- RuNi2Cu2 (C2/m, no. 12), biaxially strained by +3% in the (100) plane, cell otherwise fixed: GGA-PBEsol calculated band gap 0.00 eV
- SnO2 (P4_2/nmc, no. 137): HSE06 hybrid DFT calculated band gap 2.27 eV [expt.: SnO2 (P42/mnm): band gap 3.62 eV (300 K)]
- Ba2SrHf3O9 (P-3m1, no. 164): HSE06 hybrid DFT calculated band gap 5.10 eV
- GeSi3 (P2/m, no. 10), uniaxially strained by -0.5% along [100]: HSE06@PBE calculated band gap 0.75 eV